First-principles data

r2SCAN run on KBa₇V₄O₁₆TeI(112̄) surface in No. 1 finished: surface energy γ = 0.4 J/m²
HSE06 run on RbNaCaLu₄O₈ in No. 11 finished: calculated lowest direct bandgap = 5.38 eV
r2SCAN run on ordered Sn₀.₀₂₅Ge₀.₆₂₅Si₀.₃₅(100) surface in No. 81 finished: VBM depth below vacuum = 4.7 eV
r2SCAN run on BaMg₂₇B₄₈ in No. 189 finished: formation energy per atom = -0.2 eV atom⁻¹